Formula  Symmetry  Method  Remark  Magnetic moment per atom [μB per atom]
V₂N  P4₂/mnm, No. 136  r2SCAN  the magnetic order is undecided  0.0
Li8InGa7Te16  P2  r2SCAN+rVV10  -  0.0
Nb₂Ti₂LaLi₃O₁₂  Pn3̄, No. 201  HSE06  -  0.0
MnCaSiS₄  I4̄, No. 82  r2SCAN  -  0.0
B₁₇O₂₁N₃  C2, No. 5  HSE06  -  0.0
AuCe₂P₂O  P1̄, No. 2  r2SCAN  the magnetic order is undecided  0.3
Ga₆AuY  P4/mmm, No. 123  r2SCAN  -  0.0
ZnNb₃H  P4₂/mmc, No. 131  r2SCAN  the magnetic order is undecided  0.1
WB  P6̄m2, No. 187  r2SCAN  -  0.0
ZnCdGe₂P₄  I4̄, No. 82  HSE06+D3  -  0.0
Zr₂SrN₃  P3̄m1, No. 164  r2SCAN  -  0.0
Nb₄InO₅F  P4/mmm, No. 123  r2SCAN  -  0.0
Pt₃Sc₂Si₂  Pbam, No. 55  r2SCAN  -  0.0
ZnPbF₆  R3̄, No. 148  r2SCAN  -  0.0
Y3CH  C2/m  r2SCAN  the magnetic order is undecided  0.2
Ag3B5O9  C2  HSE06  -  0.0
SnMgSb₂  I4̄2d, No. 122  r2SCAN+rVV10  -  0.0
Ca₃SrBa₃  R3, No. 146  r2SCAN  -  0.0
ZrRa₂Si₂O₈  C2/m, No. 12  r2SCAN  -  0.0
LuBO3  Cmcm  r2SCAN+rVV10  -  0.0
K2W2O7  P21/c  r2SCANh  -  0.0
RhGaO₃  P6₃/mmc, No. 194  r2SCAN  -  0.0
VCuF₄  P2₁/c, No. 14  r2SCAN  -  0.3
Bi₃AuSr₅  P6₃/mcm, No. 193  r2SCAN+rVV10  -  0.0
DyS₂  P2₁/c, No. 14  r2SCAN+rVV10  4f moments left out  0.0
CuKS₂  Cmcm, No. 63  r2SCAN  -  0.0
CoRu3  P-6m2  r2SCAN  -  0.4
Mn₄RbO₈  Cm, No. 8  r2SCAN  -  0.1
Mg₃H₄O  P3̄m1, No. 164  r2SCAN+rVV10  -  0.0
NiMg₂O₃  P3̄m1, No. 164  r2SCAN  the magnetic order is undecided  0.3
Ga₄SiSe₄  I4̄, No. 82  HSEsol  -  0.0
CdAsP  P4₁22, No. 91  r2SCAN  -  0.0